Simulation summary

We ran DFT-HSE06 on GaAlSbAs (P1) and found that its median energy of the optical transitions is 4.309 eV. When a neutral Ge antisite on the Pt site (Ge_{Pt}) in filled skutterudite LaPt4Ge12 (simulation box of 34 atoms) is calculated with DFT-r2SCAN, the density of states within about 0.4 eV of the Fermi level is 0.381 states/eV per atom. We ran vdW-DF3-opt1 on Cl incorporated on the Te sublattice (Cl_{Te}) (site 1 of 3) in TiSn3S4Te4 (Cm) (on 1 of 8 sublattice sites) (remark: doubtful: it includes the strain energy of another functional's geometry) and found that its substitution energy is -1.63 eV. We ran DFT-HSE06 on a (10-10)-oriented surface of Ti2SnO6 (P-31m) (thickness t = 13.0 Å) and found that its ionization energy is 7.58 eV. We ran HISS+SOC on a (100)-oriented surface of tetragonal double perovskite Cs2AgAuCl6 (thickness t = 10.8 Å) and found that its calculated band gap is 2.70 eV. When a (11-20)-oriented surface of Sr2IrZn (R3m) (thickness t = 15.1 Å) is calculated with vdW-DF, the work function is 2.01 eV. We ran TM on ScHfIr2 (P4/mmm) and found that its calculated band gap is 0.00 eV. We ran PBEsol+SOC on a (11-20)-oriented surface of BaPdAs (P-6m2) (thickness t = 10.8 Å) and found that its work function is 3.43 eV. We ran optB88-vdW on Fe substituting for Si in Ru2Si (Pnma) (1 in 8) and found that its density of states within about 0.4 eV of the Fermi level is 0.801 states/eV per atom. We ran DFT-r2SCAN on a 2D sheet of SnGeS2Se2 (P21/m) (N = 4 layers) and found that its ionization energy is 6.11 eV. We ran DFT-HSE06 on a (010)-oriented surface of BeCuGaSe3 (Cm) (thickness t = 3.8 Å) and found that its electron affinity is 3.25 eV. When Ca2RhPd3Ge4 (P-4m2) is calculated with optB88-vdW, the elastic constant C33 is 134.6 GPa, the elastic constant C44 is 32.47 GPa and the Poisson's ratio (Hill average) is 0.359. We ran PET-OMat-S (machine-learned potential) on the (10-10) surface of Pd2Ag7 (P-31m) (12.8 Å film) and found that its surface energy is 1.03 J/m². We ran DFT-HSE06 on As substituting for Si in EuPt2Si2 (C2/m) (1 in 12) (remark: doubtful: the result may have an error that comes from the set-up or the analysis) and found that its net spin moment of the cell is 0.058 μB. When a (001)-oriented surface of ZnVO3 (Pnma) (thickness t = 10.1 Å) is calculated with HSEsol, the magnetic moment is 0.20 μB per atom. When a 2D sheet of HfMoSn2Se8 (C2/m) (1L) is calculated with rVV10 (remark: not the ground state), the work function is 5.80 eV.